DFT results

Q: What does HSE06 (relaxed in HSE06) + transition-state theory with r2SCAN prefactors give for an O vacancy holding two H in amorphous In-Ga-Zn oxide (In:Ga:Zn = 2:3:1) (mean over sites) (remark: a learned potential made the glass; not checked against measurements; in r2SCAN it would probably ionise first at some sites)?
A: The log10 of the hop rate (s⁻¹) for the lowest-barrier H jump between metal atoms, charge state 0, 100 °C is -2.4, the log10 of the hop rate (s⁻¹) for the lowest-barrier H jump between metal atoms, charge state 0, 250 °C is 1.9 and the log10 of the hop rate (s⁻¹) for the lowest-barrier H jump between metal atoms, charge state 0, 400 °C is 4.4.

Q: What does r2SCAN on HSE06 geometries give for interstitial Re in diamond cubic Si (Fd-3m) (charge 0, spin 1/2, about D2 symmetry, nucleus: Re with 10 Si at 2.45 to 2.73 Å, part of the defect and with the most spin) (remark: transition-metal guests' couplings missed their lab check; sensitive to the k-mesh; the orbital term is left out, and may be large)?
A: The isotropic ¹⁸⁷Re hyperfine coupling a is 26.7 MHz and the axial ¹⁸⁷Re hyperfine coupling b (A∥ = a + 2b) is -43.0 MHz.

Q: What does r2SCAN+rVV10 give for (101)-oriented α-cristobalite SiO₂ with a starting surface fluorine density of 4.9 atoms/nm² and HF then adsorbed to 2.5 molecules/nm² (1.63 nm² surface cell) (remark: a rebuilt layer, which a real surface needn't reach)?
A: The initial mean Bader charge on lifted surface Si with 1 bonds to added F is 3.36 e, the Bader charge after modification (mean), lifted surface Si bonded to 1 added F is 3.39 e, the avg. Si–O backbond length, pre-modification (only bonds left intact, raised surface Si with 1 added F attached) is 1.611 Å and the ⟨d(Si–O)⟩ after modification (unbroken back bonds, lifted surface Si bound to 1 added F) is 1.604 Å.

Q: What does HSE06-D3(BJ)//r2SCAN+rVV10 give for the reaction Ga(TMEDA)* + 3 F* → Ga vacancy + GaF3(TMEDA)(g) (TMEDA = tetramethylethylenediamine) at a top Ga atom (originally bonded to 3 F and 2 O) on surface-fluorinated β-Ga₂O₃(010), 11.6 F nm⁻² (1.37 nm² surface cell) (remark: not checked against measurements; the surface is metastable, as it has a lower form)?
A: The E_des of the etch product is 4.84 eV.

Task: estimate the r2SCAN result for an O atom (bonded to 2 In and 1 Ga; 2.80 Å from the defect) at an O vacancy (charge 0; the missing O was bonded to 3 In and 1 Ga; nearest metals In at 1.5 Å, Ga at 1.8 Å, In at 2.6 Å, In at 2.7 Å and Ga at 3.2 Å) in amorphous InGaZnO4 of low density (5.53 g/cm³) (remark: not checked against measurements; a learned potential made the glass; includes a lasting rearrangement of the glass; with the core hole its sign may differ).
Answer: initial-state O 1s core-level binding energy shift relative to the O average in the defect-free film 0.13 eV and O 1s binding energy shift in the initial-state approximation, relative to the same atom without the defect 0.18 eV

Q: What does harmonic transition-state theory on r2SCAN+rVV10//rev-vdW-DF2 give for Ti(N(CH₃)₂)2Cl₂* + Al(CH₃)₂* → Ti(N(CH₃)₂)2Cl* + Al(CH₃)₂Cl* on the Al-terminated γ-TiAl(110) surface (remark: the same calculation in rev-vdW-DF2 missed its lab check on barriers; the slab's lower magnetic state isn't used)?
A: The 200 °C forward rate constant per site at unit coverages, log10(k/s⁻¹) is 6.6, the 300 °C forward rate constant per site at unit coverages, log10(k/s⁻¹) is 7.5, the 400 °C forward rate constant per site at unit coverages, log10(k/s⁻¹) is 8.1 and the log10 of the backward rate constant in site⁻¹ s⁻¹ at 300 °C and unit coverages is 4.9.

Task: estimate the HSE06 result for Ta at an interstitial site (Taᵢ) in β-Si₃N₄ (P6₃/m) (charge 0, spin 1/2, about S6 symmetry, nucleus: Si with 4 N at 1.72 to 1.74 Å, 4.55 Å from the atom with the most spin, mean of 6 alike).
Answer: N↑ − N↓ in the atom's Voronoi cell 0.000 electrons

Task: estimate the transition-state theory on r2SCAN+rVV10 result for the reaction InMe3 → InMe2* + Me* (InMe3 = trimethylindium) at a full inhibitor layer of aniline (bound by aniline → C6H6N* + ½ H2; 2.6 per nm²), less one molecule per cell, on bare Mo(110) (1.54 nm² cell, gas at 10 Pa) (remark: not checked against measurements; an upper limit; with estimated vibrations).
Answer: log10 of the reaction probability at 250 °C 0.0

Task: estimate the r2SCAN+rVV10 result for a shorted MIM structure with TaN(001) plates and a (001)-oriented Pca2_1 HfO₂ insulator (8 cation planes thick, rock-salt TaN strained to fit the film, abrupt single-domain model, polarization counted from cubic fluorite, at the interface that the polarization points away from) (remark: not checked against measurements; the electrode is strained by up to 6.4%; an electrode reconstructed).
Answer: density of atomic contacts across the interface between film-side Hf and electrode-side Ta 17.2 per nm², smallest interatomic separation between film-side Hf and electrode-side Ta 3.24 Å and average Hf(film)–Ta(electrode) contact distance 3.57 Å

Task: estimate the r2SCAN result for an In atom (neighbours O at 2.04, 2.05, 2.09 and 2.24 Å; nearest metal Zn at 2.98 Å; 2.43 Å from the defect) at an O vacancy (charge +1; the missing O was bonded to 4 In; nearest metals In at 2.2 Å, In at 2.3 Å, In at 2.4 Å and In at 2.7 Å) in amorphous oxide with a metal composition of In:Ga:Zn = 10:1:1 (remark: not checked against measurements; a learned potential made the glass; it may ionize in a larger cell; this method's Ga and In couplings were 30 to 70% too small in two measured radicals; the isotropic part lacks core polarization; this form is never the stable one in HSE06).
Answer: ¹¹⁵In hyperfine tensor average (Axx + Ayy + Azz)/3 249 MHz, A_min(¹¹⁵In) (hyperfine principal value of smallest magnitude) 247 MHz, intermediate-magnitude principal value of the ¹¹⁵In hyperfine tensor 249 MHz and principal hyperfine parameter Aii of ¹¹⁵In (largest in magnitude) 251 MHz

Q: What does CCSD(T) with measured sublimation enthalpies and rev-vdW-DF2's formation energy of the solid give for the reaction 2 RuCl4(g) + 3 SiHCl3(g) + 7 H2(g) → Ru2Si3(s) + 17 HCl(g)?
A: The enthalpy of reaction at 298 K is -2.57 eV.

Task: estimate the r2SCAN-D4//ωB97X-D3(BJ) result for the gas-phase dissociative electron attachment e⁻ + Hf(NH2)2(NMe2)2 → Hf(NH2)(NMe2)2 + NH2⁻ (remark: not checked against measurements).
Answer: thermochemical threshold at 0 K 3.83 eV

Task: estimate the LAK on r2SCAN geometries result for an O atom (bonded to 2 In and 1 Ga at 1.89 to 2.08 Å) in amorphous oxide with a metal composition of In:Ga:Zn = 2:1:1 (sample 6, generated by quenching, no defect introduced) (remark: such values missed their lab check; a learned potential made the glass).
Answer: nuclear quadrupole coupling constant C_Q of ¹⁷O 3.57 MHz

Q: What does transition-state theory on optB88-vdW//r2SCAN+rVV10 (no better than guessing on published processes) give for the initial uptake of bis(ethylcyclopentadienyl)ruthenium after the inhibitor 3-hexyne (100 Pa; a full layer wherever it stays) on clean (0001) surface of ruthenium in comparison with amorphous TiO₂ bearing 4.1 OH per square nanometer (10 Pa precursor partial pressure) (remark: r2SCAN+rVV10 missed its lab check on sticking probabilities; first steps on ideal surfaces, not a film's selectivity; one patch of a glass that a learned potential made; this approach missed its lab check on selectivity; uptake on Ru(0001) is rough; uptake on TiO2 is rough)?
A: The log10 of the ratio of the uptake rate on Ru(0001) to that on TiO₂ at 250 °C is -5.6 and the log10 of the ratio of the uptake rate on Ru(0001) to that on TiO₂ at 350 °C is -5.5.

Task: estimate the ωB97M-V/SMD//B3LYP-D4 result for the aqueous cleavage of the Si-N bond of Si(NH2)2F-NH2 (a cluster model of silicon nitride) by water (3 further explicit waters, in pure water, associative path) (remark: this method missed its lab check; ωB97M-V's Si-N barriers are far below those from measured etch rates).
Answer: gas-phase electronic energy component of the Gibbs free energy of activation at 25 °C 6.4 kJ/mol, implicit solvation term in ΔG‡ (25 °C) 4.1 kJ/mol, ΔZPE‡ at 25 °C 5.3 kJ/mol, thermal enthalpy component of the free energy barrier at 25 °C -9.0 kJ/mol and entropy term (-TΔS) of the free energy barrier at 25 °C 60.6 kJ/mol

Q: What does B2GP-PLYP-D3(BJ)//ωB97X-D3(BJ) give for the gas-phase dissociative electron attachment e⁻ + TeCl(NEtMe) → Te(NEtMe)⁻ + Cl (remark: not checked against measurements)?
A: The thermochemical threshold at 0 K is 1.10 eV.